Compound & Symmetry & System & Method & Result \\
\hline
FNiO3Pb2 & P4/nmm, #129 & - & r2SCAN+rVV10 & ΔEf -1.43 eV per atom \\
AuGaP2Se6 & P-31c, #163 & - & rev-vdW-DF2 & DOS near EF (about ±0.4 eV) 0.300 states/eV per atom \\
Cr4MoO15Sr5 & P1, #1 & - & PBE+U & V/N 12.1 A^3/atom \\
C20H14N2 & P-1 & at 1 GPa & vdW-DF2 & average electron effective mass 3.07 m_0 \\
GaSnTi4 & P-6m2, #187 & under biaxial strain of -0.5% in the (0001) plane & MS-PBEl & DOS near EF (about ±0.2 eV) 0.923 states/eV per atom; elastic strain energy 0.947 meV/atom; average in-plane normal stress (+ tensile, − compressive) -1.737 GPa \\
HfSe2Te2Zr & P2/m, #10 & +1.5% [100] uniaxial strain & r2SCAN+rVV10+SOC & elastic strain energy 0.603 meV/atom; σ (uniaxial, tension positive) 0.440 GPa \\
FeK2Se2 & Ibam, #72 & - & PET-OMat-S (machine-learned potential) & bulk modulus K 20 GPa \\
Mo5Si2V & P-4m2, #115 & - & MACE-MPA-0 (machine-learned potential) & lowest zone-centre optic mode frequency (negative when imaginary) 134.4 cm^-1 \\